Crystal, System, Method, Remark, Quadrupole coupling C_Q of ¹⁷O [MHz], Field-gradient asymmetry η
InGaZnO4 in the amorphous phase, "O atom (bonded to 2 In and 1 Ga; 3.88 Å from the defect) at an O vacancy (charge 0; the missing O was bonded to 3 In and 1 Ga; nearest metals In at 1.7 Å, In at 2.2 Å, Ga at 2.2 Å, In at 2.3 Å and Ga at 3.5 Å)", r²SCAN, such values missed their lab check; a learned potential made the glass; it may ionize in a larger cell, 4.83, 0.18